First-principles data

DFT-PBE run on In3Fe20C6 (space group #225) finished: length of lattice vector a = 10.71 Å
PET-OMat-S (machine-learned potential) run on Co2IrAg (space group #123) finished: Hill-averaged shear modulus GH = 68.72 GPa, E_VRH = 182.3 GPa, elastic stiffness c11 = 246.2 GPa, elastic stiffness c12 = 132.4 GPa, elastic stiffness c13 = 153.0 GPa, elastic stiffness c33 = 210.0 GPa
DFT-PBE run on ordered In0.6Al0.4P (space group #160) finished: hole effective mass (harmonic mean over directions) = 0.230 m_0
r2SCAN+rVV10 run on Pt3FeCo4 (space group #139), (001) in-plane biaxial strain of +1% finished: net magnetic moment μ = 1.53 μB/atom
DFT-PBE run on NbSn2SSe5, sheet, -1% biaxial strain in its plane finished: D(E) averaged from about 0.2 eV below to about 0.2 eV above EF = 0.219 states/eV per atom, ΔE vs. the undeformed cell = 1.988 meV atom⁻¹, mean in-plane 2D stress (positive = tensile) = -0.717 N/m
vdW-DF2 run on PbZrBa2O6 (space group #123) finished: mean atomic volume = 16.8 Å³ per atom
DFT (r2SCAN) run on InBAs2 (space group R3m) finished: D(E) averaged from about 0.2 eV below to about 0.2 eV above EF = 0.051 states/eV per atom
DFT-PBE run on AlSc2BiO6 (space group #146), fixed BiFe2AlO6 cell finished: electron effective mass m* = 0.86 m_0